crystal; system; functional; remark; log₁₀ of the reaction probability per gas-surface collision at 300 °C, without blocking by the layer
*HCHO → *CH₂ + *O on N(CH₃)₂*-precovered Mo(110), 4.5 N(CH₃)₂* nm⁻²; cell cross-section 1.12 nm^2; harmonic transition-state theory on RPBE//rev-vdW-DF2; "the layer rearranges into a higher form than its reference, and a lower one may exist; any barrier to entering the layer is left out"; -4.5
reaction N2H4* → 2 NH2* on Ru(0001) precovered with 1.3 chd per nm²; 1.59 nm² cell, chd: 1,3-cyclohexadiene; harmonic transition-state theory on rev-vdW-DF2; "this method missed its lab check on clean surfaces' barriers; the search may have missed a lower arrangement of the layer; any barrier to entering the layer is left out"; 0.0